amorphous SiO2 bearing 4.1 OH groups per square nanometer, N atom (in C8H26N4Zr; bonded to H, 2 C and Zr; donating an H bond to O; one of 2 alike) of reacted Zr(NMe2)4 (turned into C8H26N4Zr (with H2 from the slab, on O)), adsorbed at a surface density of 0.69 × 10¹⁴ per cm² by r²SCAN+rVV10 (remark: one small patch, and a learned potential made the glass; the surface is metastable, as it has a lower form; other products may be lower) => interatomic distance between bonded N and H atoms 1.02 angstrom, shortest N–C bond length 1.47 angstrom, largest bond length d(N–C) 1.48 angstrom, interatomic distance between bonded N and Zr atoms 2.41 angstrom, r(H···O) as hydrogen-bond donor 1.96 angstrom, height along the surface normal, measured from the adsorbate-free slab's topmost heavy atom -0.2 angstrom
β-Si3N4 (0001) facet functionalized with NH2 at 6.0/nm² and NH at 6.0/nm², surface N atom (bonded to H and Si, and to Si of the adsorbate; donating an H bond to N; level with the adsorbate-free surface's top heavy atom) beside the adsorbed product of the step N-H* + SiHCl3 → N-SiHCl2* + HCl, adsorbed at a surface density of 0.67 × 10¹⁴ per cm² by r²SCAN+rVV10 (remark: the product may have lower forms) => interatomic distance between bonded N and H atoms 1.03 angstrom, interatomic distance between bonded N and Si atoms 1.74 angstrom, N–Si bond length to the adsorbate 1.67 angstrom, r(H···N) as hydrogen-bond donor 1.90 angstrom